Calculated properties

[AM05] Ti2ZnN (P63/mmc): density of states within about 0.2 eV of the Fermi level = 0.550 states/eV per atom
[PET-OMat-S (machine-learned potential)] W2IrNiCu2Al2 (P-4m2) (remark: doubtful: it relaxed to a cell whose proportions differ from the given one's by over 8%; without LO-TO splitting): highest zone-center phonon frequency = 323 cm⁻¹
[BEEF-vdW] PtV2S4Se2 (C2/m): volume = 20.1 Å³ per atom
[r²SCAN+rVV10] Zr5MoN6 (P-3m1): volume = 11.6 Å³ per atom